At the r2SCAN meta-GGA level, an O atom (bonded to 3 In and 1 Zn; 2.94 Å from the defect) at an O vacancy holding two H (charge 0; as two H on metals; the missing O was bonded to 3 In and 1 Zn; nearest metals Zn at 1.9 Å, In at 2.2 Å, In at 2.2 Å, In at 2.3 Å and Ga at 3.1 Å) in a-InGaZnO₄ model prepared by cooling at 3 K/ps (remark: such values missed their lab check; a learned potential made the glass) shows a C_Q(¹⁷O) of 2.07 MHz and a η (EFG) of 0.31.